1. Ta4Mo5 (I4/mmm), Zr on the Ta site, sublattice concentration 1/12: HSE06 hybrid DFT average DOS within approximately ±0.4 eV of the Fermi level 0.571 states/eV per atom
2. YNiAl4 (P2_1/m), neutral Y vacancy, 24-atom host supercell: r2SCAN meta-GGA average DOS within approximately ±0.4 eV of the Fermi level 0.319 states/eV per atom
3. Fe14CoNi (Cmmm): r2SCAN meta-GGA average DOS within approximately ±0.4 eV of the Fermi level 0.575 states/eV per atom, spin polarisation near the Fermi level -53.09 %, max. atomic spin moment m_s 2.936 μ_B
4. Fe2AlB2 (Cmmm), Mn on the Fe site, sublattice concentration 1/10: TM average DOS within approximately ±0.4 eV of the Fermi level 0.366 states/eV per atom, spin polarisation near the Fermi level 11.09 %, M_tot per cell 12.55 μ_B, max. atomic spin moment m_s 1.331 μ_B
5. TaV2Si6 (C222), neutral vanadium vacancy, 36-atom host supercell: HSE06 hybrid DFT average DOS within approximately ±0.4 eV of the Fermi level 0.270 states/eV per atom
6. Sc4Zn (I4/mmm), Cd on the Zn site, sublattice concentration 1/5: vdW-DF-cx average DOS within approximately ±0.4 eV of the Fermi level 1.524 states/eV per atom
7. MnCoNiSe3, Cl on the Se site (next to 2 Mn and 3 Ni) in a sheet, sublattice concentration 1/18: r²SCAN+rVV10 (remark: doubtful) average DOS within approximately ±0.4 eV of the Fermi level 0.557 states/eV per atom, spin polarisation near the Fermi level 31.90 %, M_tot per cell 27.56 μ_B, max. atomic spin moment m_s 3.938 μ_B
8. niobium monosulfide (P-3m1), Ti on the Nb site, sublattice concentration 1/18: HSE06 hybrid DFT average DOS within approximately ±0.4 eV of the Fermi level 0.494 states/eV per atom
9. L12 FePd3, Be on the Pd site, sublattice concentration 1/24: r²SCAN+rVV10 average DOS within approximately ±0.4 eV of the Fermi level 0.690 states/eV per atom, spin polarisation near the Fermi level -46.02 %, M_tot per cell 34.85 μ_B, max. atomic spin moment m_s 3.604 μ_B
10. TaNb6MoC4 (P3m1), neutral Nb antisite on the Mo site, 48-atom host supercell: r²SCAN+SOC average DOS within approximately ±0.4 eV of the Fermi level 0.388 states/eV per atom
11. FeCo2Pt (P4/mmm), neutral Co antisite on the Pt site, 32-atom host supercell: DFT (PBEsol) average DOS within approximately ±0.4 eV of the Fermi level 1.075 states/eV per atom, spin polarisation near the Fermi level -41.29 %, M_tot per cell 52.1 μ_B, max. atomic spin moment m_s 2.777 μ_B
12. Co3Ni2O8 (C2/m), neutral O vacancy (next to 2 Co and 1 Ni), 26-atom host supercell: r2SCAN meta-GGA (remark: doubtful: the average over energy may be far from the value at the Fermi level itself, and can even change the other way) average DOS within approximately ±0.4 eV of the Fermi level 0.451 states/eV per atom, spin polarisation near the Fermi level 11.60 %
13. CoPdAu2In (P3m1), neutral Co antisite on the Au site (8-fold site), 30-atom host supercell: DFT (PBEsol) average DOS within approximately ±0.4 eV of the Fermi level 1.028 states/eV per atom, spin polarisation near the Fermi level -6.91 %, M_tot per cell 1.395 μ_B, max. atomic spin moment m_s 1.896 μ_B
14. VB3 (C2/m), Al substituting for B (4-fold site), 1 in 18: r²SCAN+D3(BJ)-ATM average DOS within approximately ±0.4 eV of the Fermi level 0.203 states/eV per atom
15. TaW3Mo4 (Pmmm), neutral Mo vacancy (next to 8 W), 32-atom cell: HISS average DOS within approximately ±0.4 eV of the Fermi level 0.371 states/eV per atom
16. La3Ir3Ga2 (P2_1/m), neutral Ir vacancy (8-fold site), 32-atom host supercell: DFT (PBEsol) average DOS within approximately ±0.4 eV of the Fermi level 0.697 states/eV per atom